Simulation summary

tetragonal Mg2Y2ZnAu3 [I4mm] by DFT (PBEsol) → compression modulus 79 GPa
rhombohedral SrInB2O6 [R-3] by DFT (PBEsol) → compression modulus 98 GPa
cubic CaYCuSi [F-43m] by HSEsol → compression modulus 66 GPa
cubic MgCaAuAg [F-43m] by HISS → compression modulus 54 GPa
monoclinic Sc4Mn5RuSn2 [C2/m] by DFT (PBEsol) → compression modulus 125 GPa
tetragonal ordered Ga0.8Al0.2Sb [I-4] by DFT (PBEsol) → compression modulus 52 GPa
monoclinic Ta10CoCu [C2/m] by EAM (force field) → compression modulus 162 GPa
tetragonal Sc5TiW2Zn4 [I4mm] by DFT (PBEsol) → compression modulus 98 GPa